When a Zn atom (bonded to 4 O; 2.65 Å from the defect) at an O vacancy (charge +2; the missing O was bonded to 5 Zn; nearest metals Zn at 2.3 Å, Zn at 2.3 Å, Zn at 2.4 Å, Zn at 2.6 Å and Zn at 2.7 Å) in a-GaZnO (Ga:Zn = 1:5) is calculated with HSE06 on r²SCAN geometries (remark: such values missed their lab check; a learned potential made the glass; includes a lasting rearrangement of the glass), the ⁶⁷Zn quadrupole coupling C_Q (eQV_zz/h) is 26.5 MHz.
We ran HSE06 on r²SCAN geometries on a Zn atom (bonded to 4 O; 3.11 Å from the defect) at an O vacancy holding one H (charge +1; as H on metal; the missing O was bonded to 4 Zn; nearest metals Zn at 1.9 Å, Zn at 2.0 Å, Zn at 2.1 Å, Zn at 3.1 Å and Zn at 3.1 Å) in a-InZnO (In:Zn = 1:5) (remark: such values missed their lab check; a learned potential made the glass) and found that its ⁶⁷Zn quadrupole coupling C_Q (eQV_zz/h) is -8.5 MHz.
We ran HSE06 on r²SCAN geometries on a Zn atom (bonded to 4 O; 3.98 Å from the defect) at interstitial H (charge -1; as H on metal; nearest metals Zn at 1.6 Å, Zn at 1.7 Å, In at 2.8 Å, Zn at 2.8 Å and Zn at 3.3 Å) in a-InZnO (In:Zn = 1:2) (remark: such values missed their lab check; a learned potential made the glass; usually not the lowest form at this charge) and found that its ⁶⁷Zn quadrupole coupling C_Q (eQV_zz/h) is -10.5 MHz.